the aqueous oxidation of the Si-Ge bond of Si(SiH3)2(OH)-GeH3 (a cluster model of SiGe) by HO2⁻, 3 further explicit waters, etchant at 1 mol/L, multistep oxidation by r2SCAN-D4/SMD//B3LYP-D4 (remark: this method missed its lab check; the change with temperature is unreliable; ωB97M-V's barriers for Ge and SiGe are far above those from measured etch rates) → decadic logarithm of the Eyring–Polanyi rate per bond in s⁻¹ at 80 °C with etchant at 1 mol dm⁻³ 8.6
N_O in a-InGaZnO<sub>4</sub>, O site, original bond lengths 2.02 Å (Ga) and 2.11, 2.16, 2.29 Å (In), Fermi energy at the CBM, relative to ½N<sub>2</sub> and ½O<sub>2</sub> by HISS (remark: a learned potential made the glass; not checked against measurements, and a related check on crystals missed; a single hole may be bound too weakly; one site in one model) → ΔE<sub>f</sub> (charge 0) 5.25 eV